First-principles data

We ran PET-OMat-S+D3(BJ) (machine-learned potential) on C5H12Cl2N4OZn (space group P-1) and found that its lowest ω_opt(Γ) (< 0 if imaginary) is 45.12 cm⁻¹. When LiZrPdGa (space group P4̄3m, no. 215) is calculated with MACE-MPA-0 (machine-learned potential), the lowest ω_opt(Γ) (< 0 if imaginary) is 25.82 cm⁻¹. When VMnCoPd (space group Pmmm, no. 47) is calculated with r2SCAN (remark: doubtful), the lowest ω_opt(Γ) (< 0 if imaginary) is 158.4 cm⁻¹. When MgTl₂CdF₆ (space group P4/mmm, no. 123) is calculated with PBEsol, the lowest ω_opt(Γ) (< 0 if imaginary) is -55.97 cm⁻¹. When GeSn₈C (space group R3m, no. 160) is calculated with PET-OMAD-S (machine-learned potential), the lowest ω_opt(Γ) (< 0 if imaginary) is 20.38 cm⁻¹. We ran PET-OMat-S (machine-learned potential) on SnGe₅Se₆ (space group P2/m, no. 10) and found that its lowest ω_opt(Γ) (< 0 if imaginary) is -107.1 cm⁻¹. When CaPS₃ (space group R3̄, no. 148) is calculated with PET-OMat-S+D3(BJ) (machine-learned potential), the lowest ω_opt(Γ) (< 0 if imaginary) is 62.16 cm⁻¹. When RbAg₃Cl₆ (space group Cmmm, no. 65) is calculated with PET-MAD-S 1.6 (machine-learned potential), the lowest ω_opt(Γ) (< 0 if imaginary) is -70.51 cm⁻¹. We ran MACE-MPA-0 (machine-learned potential) on BaCuSbTe3 (space group P21/m) and found that its lowest ω_opt(Γ) (< 0 if imaginary) is 28.98 cm⁻¹. When NbVB₆ (space group Cm, no. 8) is calculated with HSE06, the lowest ω_opt(Γ) (< 0 if imaginary) is 292.9 cm⁻¹. When La4Ni8AgHgSb6 (space group I-42m) is calculated with SevenNet-0 (machine-learned potential), the lowest ω_opt(Γ) (< 0 if imaginary) is -38.51 cm⁻¹. We ran PET-MAD-S 1.6+D3(BJ) (machine-learned potential) on HfSn₂S₄Se₂ (space group C2/m, no. 12) and found that its lowest ω_opt(Γ) (< 0 if imaginary) is 41.59 cm⁻¹.